First-principles data

| Compound | Symmetry | Functional | Remark | Excess enthalpy over a mechanical mixture of P$\bar{3}$1m CdSn$_{2}$Cl$_{6}$ and P$\bar{3}$1m CdPb$_{2}$Cl$_{6}$ [meV per atom] |
|---|---|---|---|---|
| CdCl6PbSn | P312, trigonal | LDA (VWN) | doubtful: it includes the strain energy of another functional's geometry | -0.205 |